| crystal | space group | case | functional | remark | result |
|---|---|---|---|---|---|
| MgV2Cl6 | C2/m, #12 | - | PET-OMat-S+D3(BJ) (machine-learned potential) | not the ground state | lowest optical phonon at the zone centre (negative if imaginary) 83.01 cm⁻¹ |
| ZrNbZn | I4mm, #107 | - | r2SCAN meta-GGA | - | lowest optical phonon at the zone centre (negative if imaginary) 115.4 cm⁻¹ |
| ScAs3Se4Te2 | Cm, #8 | with the lattice vectors of ScSb3Se4Te2 | MACE-MPA-0+D3(BJ) (machine-learned potential) | - | lowest optical phonon at the zone centre (negative if imaginary) -47.65 cm⁻¹ |
| MoPt3Al2 | P4/mmm, #123 | with the lattice vectors of MoRu3Al2 | r2SCAN meta-GGA | - | magnetic moment 0.10 μB per atom |
| NiRh2 | Immm, #71 | - | MS2 | - | density of states within about 0.2 eV of the Fermi level 1.519 states/eV per atom; mean Fermi velocity 2.880 10⁵ m/s |
| Hf3SnO8 | C2/m, #12 | - | HSE06 hybrid DFT | - | lowest optical phonon at the zone centre (negative if imaginary) 85.37 cm⁻¹ |
| Zr2ZnAl3 | P63/mmc, #194 | - | DFT (PBEsol) | - | formation energy -0.52 eV per atom |
| ScAlN2 | R-3m | at 7.5 GPa | vdW-DF-cx | - | volume 9.6 Å³ per atom |